First-principles data

crystal, case, functional, remark, result
4H-SiC, "gallium–vacancy complex (Ga_Si–V_Si), on the hexagonal site of Si and the hexagonal site of Si, net spin 1 μB at charge 0 and 2 μB at charge -1, in a metastable form at charge -1", HISS, the same atoms are lower as another defect; may be a broken-symmetry spin state; the spin is unsure; the pair isn't bound at some charges; this method missed its lab check, (0/−1) defect level above the top of the valence band 0.84 eV; (0/−1) defect level below the bottom of the conduction band 2.84 eV
SiO₂-on-GaN heterostructure with (11̄00) substrate orientation, Si atom (bonded to 1 H at 1.44 Å and 3 O at 1.59 to 1.60 Å; bonded to the added H; 1.9 Å into the amorphous SiO2 from the interface) at an N vacancy with added 2 H (charge 0; spin moment 1 μB; 0.3 Å into the amorphous SiO2 from the interface) in a stack, PBEsol ΔSCF on HSE06 geometries, atoms' shifts narrowly missed their lab check; one small model of the interface; atoms move off their sites; a lower structure may be missing; the frozen core made Si's shifts 12% too large in test molecules, "Si 2p ΔBE (initial-state part, ref. mean BE inside a-SiO₂ without the defect) -0.39 eV; screening contribution to the Si 2p binding-energy shift with respect to the average inside the a-SiO₂ without the defect -0.50 eV"